| crystal | symmetry | system | functional | remark | result |
|---|---|---|---|---|---|
| InGaZnO4 quenched into the amorphous state at 3 K ps⁻¹ | - | In atom (bonded to 5 O; to 4 O without the defect; 3.37 Å from the defect) at an O vacancy (charge +2; the missing O was bonded to 2 In and 1 Zn; nearest metals In at 2.2 Å, Zn at 2.5 Å, Ga at 2.9 Å, In at 3.4 Å and Zn at 3.5 Å) | r²SCAN | not checked against measurements; a learned potential made the glass; without the cell's charged background, about 0.2 eV higher per unit of positive charge; with the core hole its sign may differ | initial-state indium 1s core-electron binding energy minus its mean value in the film without defects 0.42 eV; change in the atom's initial-state In 1s binding energy on introducing the defect 0.48 eV |
| reaction Ni(tmeda)Cl2* + SiH3* → Ni(tmeda)Cl* + SiH3Cl* on Ni-terminated δ-Ni2Si(100) (axes b < a < c) | - | tmeda: tetramethylethylenediamine | r2SCAN+rVV10//rev-vdW-DF2 | the same calculation in rev-vdW-DF2 missed its lab check | activation barrier with respect to the separately adsorbed reactants 1.17 eV |
| diamond cubic Si | Fd-3m | In on Si's site next to N on Si's site, in its lowest form at each charge | HSE06 | - | V_rel (q = 0) -14.0 Å^3; strain derivative of the formation energy in charge state 0 under tensile biaxial strain in the (001) plane 108 meV/%; rate of change of the formation energy with uniaxial-stress tensile strain along [110], q = 0, lowest value over orientations 39 meV/%; rate of change of the formation energy with uniaxial-stress tensile strain along [110], q = 0, highest value over orientations 62 meV/% |
| Mg-substituted ZnO in the rocksalt structure (Mg cation-site fraction 25%) | - | stress-free, one quasi-random Zn36Mg12O48 cell | HSE06 on r2SCAN+rVV10 geometries | this method missed its lab check | theoretical band-gap energy (counting any defect levels) 3.37 eV |